Simulation summary

Crystal & Space group & System & Theory & Mean radial displacement of the defect's first coordination shell (positive outward) [Å] & Maximum host-atom displacement Δr_max [Å] \\
\hline
MoW & Cmme & neutral V_Mo, 36-atom supercell under -1.6% (001) biaxial strain ({110} of the parent cubic lattice) & PBEsol & -0.015 & 0.027 \\
Al3N2As & Imm2 & neutral V_As, cell size N_atoms = 30 & PBE & -0.146 & 0.372 \\
InScN2 & R-3m & neutral V_Sc, cell size N_atoms = 28 & r2SCAN & 0.168 & 0.168 \\
Pt3PdTi4Ge4 & P-43m & neutral Pd_Ge, cell size N_atoms = 24 & r2SCAN & 0.093 & 0.096 \\